{"formula": "monoclinic HgIn2PbBr4", "sg": "C2/m, #12", "xc": "r2SCAN meta-GGA", "mean bond length between the In site and its 8 nearest neighbours [Å]": 3.350}